- gas-phase formation of a rearranged O2CH⁺ ion via e⁻ + Zn(O2CH)2 → Zn(O2CH) + O2CH⁺ + 2e⁻: ωB97M-V//ωB97X-D3(BJ) (remark: not checked against measurements) thermodynamic energy threshold E_thr at 0 K 11.99 eV